Calculated properties

Q: What does HSE06 on r2SCAN geometries give for an In atom (bonded to 6 O; 2.92 Å from the defect) at interstitial H (charge +1; as a hydroxyl; nearest metals Zn at 2.5 Å, Ga at 2.5 Å, In at 2.6 Å, In at 2.8 Å and In at 2.9 Å) in amorphous multicomponent oxide with In, Ga and Zn cations in a mole ratio of 3:1:2 (remark: such values missed their lab check, which had only other elements; a learned potential made the glass; the sign means little, as η is near 1)?
A: The ¹¹⁵In NQCC (C_Q) is 166 MHz.

Task: estimate the r2SCAN result for the Ge_La defect in A-La2O3.
Answer: shortest Ge–O bond length, q = +1 1.77 Å, germanium displacement from the lattice site in the +1 charge state 0.76 Å, shortest Ge–O bond length, q = -1 1.97 Å and germanium displacement from the lattice site in the -1 charge state 0.11 Å

Task: estimate the r2SCAN result for an O atom (bonded to 1 In, 1 Ga and 2 Zn; 3.06 Å from the defect) at an O vacancy (charge 0; the missing O was bonded to 1 Ga and 2 Zn; nearest metals Ga at 1.5 Å, Zn at 1.5 Å, Zn at 2.2 Å, Ga at 3.2 Å and Ga at 3.6 Å) in amorphous InGaZnO4 (remark: not checked against measurements; a learned potential made the glass; with the core hole its sign may differ).
Answer: initial-state O 1s core-level binding energy shift relative to the O average in the defect-free film -0.14 eV and O 1s binding energy shift in the initial-state approximation, relative to the same atom without the defect -0.14 eV

Q: What does r2SCAN+rVV10 give for Si(OEt)4 adsorbed on bare Cu(111) (molecular adsorbate, areal density 0.67 nm⁻²)?
A: The slab deformation energy is 0.06 eV, the ΔE_def of the adsorbate is 0.22 eV, the ΔE_int of the deformed adsorbate and slab is -1.62 eV and the nonlocal correlation contribution to the adsorption energy (dispersion) is -0.85 eV.

Task: estimate the scalar-relativistic r2SCAN result for a neutral B atom interacting with a neutral Ne atom in vacuum (lowest state identified, spin-unrestricted SCF).
Answer: difference between the numbers of majority- and minority-spin electrons at 0.6 Å 1, difference between the numbers of majority- and minority-spin electrons at 0.7 Å 1, difference between the numbers of majority- and minority-spin electrons at 0.8 Å 1, difference between the numbers of majority- and minority-spin electrons at 0.9 Å 1, difference between the numbers of majority- and minority-spin electrons at 1 Å 1 and difference between the numbers of majority- and minority-spin electrons at 1.1 Å 1

Task: estimate the r2SCAN+rVV10 result for a surface O atom (bonded to H and 2 Al, and to Ta of the adsorbate; donating an H bond to O; 1.4 Å below the adsorbate-free surface's top heavy atom) beside intact adsorbed TaF5 on a-Al2O3 with OH coverage of 7.2 nm⁻² (surface coverage 0.90 nm⁻²) (remark: one small patch, and a learned potential made the glass; the surface is metastable, as it has a lower form; a bond of the surface opens).
Answer: O-H bond distance 0.99 Å, minimum O–Al bond length 1.82 Å, maximum bond distance r_max(O–Al) 1.90 Å, distance from surface O to the bonded Ta atom of the adsorbate 2.67 Å and H···O distance as donor D in D–H···O 1.79 Å

Task: estimate the harmonic transition-state theory on optB88-vdW//rev-vdW-DF2 result for the reaction SiH2CH3* → CH3* + SiH2* on Si-terminated NbSi2(10-12) (remark: the same calculation in rev-vdW-DF2 missed its lab check on barriers).
Answer: log10 k_f(200 °C) in s⁻¹ 0.8, log10 k_f(300 °C) in s⁻¹ 2.9, log10 k_f(400 °C) in s⁻¹ 4.4 and log10 of the site-normalized backward rate constant in s⁻¹ at unit coverages, 300 °C 2.3

Q: What does PBEsol give for the CuAl(100) surface Cu vacancy (C2/m, Al/Cu-terminated) (ideal bulk cut, most stable termination, unit cell with β = 125°) (remark: the same calculation in r2SCAN missed its lab check on pure metals' adatoms; a lower path may exist; this ideal face wouldn't be stable in equilibrium)?
A: The migration barrier across [0-10] is 1.79 eV.

Task: estimate the transition-state theory on r2SCAN+rVV10 result for the reaction Si-O + HBr → Si-Br + H-O of one molecule with one Si-O bond in amorphous SiO2 (at one 1.61 Å bond picked as typical, with the attacked Si bonded to 4 O, and the leaving O to 2 Si at an angle of 158° to the bond) (remark: not checked against measurements; a learned potential made the glass; rough, as the saddle's unstable mode wasn't resolved; no tunnelling or back reaction).
Answer: decadic logarithm of the kinetic prefactor in s⁻¹ with the zero-point vibrational term at 25 °C 10.7, lg k at 400 °C (rate constant k in s⁻¹, reactant molecule already beside the bond) -3.2, log10 per-bond rate (s⁻¹, equilibrated with 1 bar of gas, 400 °C) -8.2, decadic logarithm of the kinetic prefactor in s⁻¹ with the zero-point vibrational term at 400 °C 11.3, lg k at 900 °C (rate constant k in s⁻¹, reactant molecule already beside the bond) 3.1 and log10 per-bond rate (s⁻¹, equilibrated with 1 bar of gas, 900 °C) -2.6

Task: estimate the HSE06 result for the Bi_Se defect in 2H-WSe2 (chemical potentials referenced to the elemental phases) (remark: not checked against measurements).
Answer: energy of defect formation with the Fermi level at the gap centre 2.29 eV, ground-state defect charge for E_F − E_V = E_g/2 -1 e, formation energy at the VBM for charge state 0 2.79 eV and formation energy at the VBM for charge state -1 3.04 eV

Q: What does RPBE//rev-vdW-DF2 give for F* on Ir(111) (remark: the same calculation in rev-vdW-DF2 missed its lab check)?
A: The adsorption energy, with more negative values meaning stronger binding is -3.18 eV and the formation energy referenced to gas-phase HF and H2 is 0.50 eV.

Task: estimate the PBE0-D3(BJ)//ωB97X-D3(BJ) result for the gas-phase dissociative ionization e⁻ + GaMe2(NHtBu) → GaMe(NHtBu) + CH3⁺ + 2 e⁻ (remark: not checked against measurements).
Answer: 0 K thermochemical limit for the reaction 13.13 eV

Q: What does r2SCAN+rVV10 give for a polar o-phase (Pca21) HfO2 (010) film with 4 layers of metal ions and vacuum on both sides (polar axis ∥ c, double-sided H2O adsorption at 2 per 26 Å² per face) (remark: this method missed its lab check)?
A: The E_surf (mean of both faces, relative to the crystal and free H2O at 0 K) is -0.1 J m⁻² and the total-energy change on adsorption per H2O added to the pristine slab (negative if stabilizing) is -2.017 eV.

Task: estimate the PBEsol on HSE06 geometries result for V_O–V_Sn in rutile SnO2 (charge -1, spin 1/2, about C1 symmetry, nucleus: Sn with 6 O at 1.97 to 2.10 Å, 3.82 Å from the atom with the most spin).
Answer: spin-up minus spin-down electron count in the atom's Voronoi cell -0.001 electrons

Task: estimate the r2SCAN result for a Zn atom (bonded to 4 O; 2.57 Å from the defect) at an O vacancy holding two H (charge 0; as two H on metals; the missing O was bonded to 1 In, 1 Ga and 2 Zn; nearest metals Zn at 1.7 Å, Ga at 1.9 Å, Zn at 2.3 Å, In at 2.4 Å and Zn at 3.5 Å) in amorphous multicomponent oxide with In, Ga and Zn cations in a mole ratio of 1:3:2 (remark: such values missed their lab check; a learned potential made the glass).
Answer: C_Q (e²qQ/h) of ⁶⁷Zn 18.9 MHz and asymmetry parameter η of the electric field gradient tensor 0.58

Task: estimate the a collision-limit estimate on r2SCAN-D4//PBE0-D3(BJ) result for the gas-phase reaction Se(OH) → Se + OH (remark: not checked against measurements).
Answer: upper-limit estimate of log10(k_∞ / s⁻¹) at T = 200 °C -14.8, upper-limit estimate of log10(k_∞ / s⁻¹) at T = 300 °C -9.5 and upper-limit estimate of log10(k_∞ / s⁻¹) at T = 400 °C -5.8